r2SCAN predicts that Mg6Sn2Si (space group Immm, no. 71) (at 300 K) has a median mean free path of heat-carrying phonons of 55 nm, a v_median of heat-carrying phonons of 2.8 km s⁻¹ and a median heat-carrier lifetime of 18 ps.